Simulation summary

crystal	symmetry	case	method	result
MoCl4 (molybdenum tetrachloride)	P2/c	double counting: following, kelvin: 600	PBEsol+DMFT at 600 K	proportion of states on the magnetic ions at that gap's poorer edge 0.0 %
Cs2KCuF6	Fm-3m	-	r²SCAN	largest site-resolved magnetic moment 1.22 μ_B; saturation magnetic polarisation Js 0.00 T; energy gain of the FM state over the most stable alternative spin configuration -1 meV per magnetic atom